## CaMg3Rh in P21/m, monoclinic
DFT-r2SCAN results
resistivity–mean free path product along the worst axis: 20.4 ×10⁻¹⁶ Ω m²